[DFT-PBE] cubic SrF₂: lowest optical phonon at the zone centre (negative if imaginary) = 198.9 cm⁻¹, mean electronic relative permittivity = 2.216; vs observed: electronic permittivity 2.08 (fluorite)
[DFT-PBEsol] ordered PbHf₀.₅Ti₀.₅O₃ (I4mm, No. 107): lowest optical phonon at the zone centre (negative if imaginary) = -31.15 cm⁻¹
[PET-OMat-S (machine-learned potential)] ordered Ta₀.₅Nb₀.₅P (P3m1, No. 156): lowest optical phonon at the zone centre (negative if imaginary) = -70.07 cm⁻¹
[DFT-PBEsol] SrZrO3 (Pnma): lowest optical phonon at the zone centre (negative if imaginary) = 94.06 cm⁻¹, mean electronic relative permittivity = 4.671, long-wavelength refractive index (mean over directions) = 2.161
[DFT-PBE] HfSnO₄ (Cmmm, No. 65), +4.5% shear strain between [010] and [001]: lowest optical phonon at the zone centre (negative if imaginary) = 114.5 cm⁻¹
[GFN1-xTB (tight binding)] PtS2 (P-3m1): lowest optical phonon at the zone centre (negative if imaginary) = -249.0 cm⁻¹
[SCC-DFTB (tight binding)] BC8 Si, -1% biaxial strain in the (001) plane: lowest optical phonon at the zone centre (negative if imaginary) = 168.4 cm⁻¹
[DFT-PBEsol] CuAu-ordered GaAs₀.₅P₀.₅: lowest optical phonon at the zone centre (negative if imaginary) = 82.70 cm⁻¹
[MACE-MPA-0 (machine-learned potential)] CdZn₆Se₂Te₅ (R3m, No. 160): lowest optical phonon at the zone centre (negative if imaginary) = 20.39 cm⁻¹
[MACE-MPA-0+D3(BJ) (machine-learned potential)] NaLaHf2O6 (P4/mmm): lowest optical phonon at the zone centre (negative if imaginary) = -66.14 cm⁻¹
[DFT-PBE] zinc-blende AlP (F-43m), +0.75% biaxial strain in the (001) plane: lowest optical phonon at the zone centre (negative if imaginary) = 423.2 cm⁻¹, mean electronic relative permittivity = 8.137, long-wavelength refractive index (mean over directions) = 2.853, birefringence (extraordinary less ordinary index) = -0.014; vs observed: unstrained AlP (zinc-blende, F-43m): electronic permittivity 7.5; unstrained AlP (zincblende, F-43m): refractive index 3 (298 K)
[EAM (force field)] Ti₂PdAg (Pmm2, No. 25): lowest optical phonon at the zone centre (negative if imaginary) = 72.46 cm⁻¹
[DFT-PBEsol] orthorhombic tridymite (SiO₂) (C222₁, No. 20), +1.5% uniaxial strain along [010]: lowest optical phonon at the zone centre (negative if imaginary) = 46.18 cm⁻¹, mean electronic relative permittivity = 2.202, long-wavelength refractive index (mean over directions) = 1.484; vs observed: unstrained SiO2 (amorphous): electronic permittivity 2.15 (high-frequency dielectric constant); unstrained SiO2 (amorphous, fused quartz): refractive index 1.46 (visible)
[PET-OMat-S (machine-learned potential)] NbTlAlAs2 (P-4m2): lowest optical phonon at the zone centre (negative if imaginary) = 38.83 cm⁻¹
[PET-OMat-S (machine-learned potential)] ZrNbCN (P3m1, No. 156): lowest optical phonon at the zone centre (negative if imaginary) = 158.9 cm⁻¹
[vdW-DF2] SiC (P63/mmc): lowest optical phonon at the zone centre (negative if imaginary) = 26.54 cm⁻¹
[PET-MAD-S 1.6+D3(BJ) (machine-learned potential)] ordered Sb₂Se₀.₅Te₂.₅ (C2/m, No. 12): lowest optical phonon at the zone centre (negative if imaginary) = 38.44 cm⁻¹
[DFT-PBE] vacancy-ordered double perovskite Cs₂SnCl₆, -1% biaxial strain in the (110) plane: lowest optical phonon at the zone centre (negative if imaginary) = 34.52 cm⁻¹
[GFN1-xTB (tight binding)] SnSi4C5 (R3m), at 6 GPa: lowest optical phonon at the zone centre (negative if imaginary) = 86.57 cm⁻¹
[DFT-PBE] Hg₂ZnS₂Se (P3m1, No. 156): lowest optical phonon at the zone centre (negative if imaginary) = 22.86 cm⁻¹
[GFN1-xTB (tight binding)] SnSi₂Ge₃ (Imm2, No. 44), +1% uniaxial strain along [001], other dimensions held: lowest optical phonon at the zone centre (negative if imaginary) = 53.35 cm⁻¹
[DFT-PBE] SrGa₂P₂ (P6₃/mmc, No. 194): lowest optical phonon at the zone centre (negative if imaginary) = 49.98 cm⁻¹
[MACE-MPA-0 (machine-learned potential)] NbCrCSi (P4/mmm, No. 123): lowest optical phonon at the zone centre (negative if imaginary) = -177.2 cm⁻¹
[EAM (force field)] L10 AuAg (P4/mmm): lowest optical phonon at the zone centre (negative if imaginary) = 98.09 cm⁻¹
[DFT-PBEsol] ZnGeN2 (P3m1), +2.25% biaxial strain in the (0001) plane, other dimensions held: lowest optical phonon at the zone centre (negative if imaginary) = 121.7 cm⁻¹
[DFT (LDA)] ZrSnSe₄ (P2/m, No. 10): lowest optical phonon at the zone centre (negative if imaginary) = 37.85 cm⁻¹
[DFT-PBEsol] NaTaO3 (R3c): lowest optical phonon at the zone centre (negative if imaginary) = 65.34 cm⁻¹
[DFT-PBEsol] Li5NCl2 (R-3m), -0.75% uniaxial strain along [1-100]: lowest optical phonon at the zone centre (negative if imaginary) = 103.8 cm⁻¹, mean electronic relative permittivity = 3.732, long-wavelength refractive index (mean over directions) = 1.932
[MACE-MPA-0 (machine-learned potential)] Ta₂NbAl₉ (C2/m, No. 12): lowest optical phonon at the zone centre (negative if imaginary) = 109.2 cm⁻¹
[DFT-PBE] LiIrGa2 (Fm-3m): lowest optical phonon at the zone centre (negative if imaginary) = 137.9 cm⁻¹
[DFT-PBE] La₄SbBi₃ (Pm3̄m, No. 221) (remark: doubtful: the k-mesh, or the interpolation on it, may be too coarse): lowest optical phonon at the zone centre (negative if imaginary) = -41.63 cm⁻¹
[DFT-PBE] Ge₃C (P4̄m2, No. 115): lowest optical phonon at the zone centre (negative if imaginary) = 99.68 cm⁻¹